We ran r²SCAN on Mg2In4AlZnSn4 [#23] (-1% biaxial strain in the (010) plane) (remark: doubtful) and found that its strain energy is 1.542 meV atom⁻¹.

We ran WC on Ba2MgS2Br2 [I4/mmm] (+3.6% biaxial strain in the (001) plane, other dimensions held) and found that its strain energy is 22.29 meV atom⁻¹ and its avg. in-plane stress (+ = tension) is 3.162 GPa.

We ran Stillinger-Weber (force field) on the mercury zinc telluride HgZn4Te5 [#160] (+2% uniaxial strain along [0001]) and found that its strain energy is 2.055 meV atom⁻¹ and its uniaxial tensile stress (negative in compression) is 1.145 GPa.

When zinc indium selenide [#160] (+3% biaxial strain in the (0001) plane, other dimensions held) is calculated with vdW-DF2, the strain energy is 13.74 meV atom⁻¹ and the avg. in-plane stress (+ = tension) is 2.326 GPa.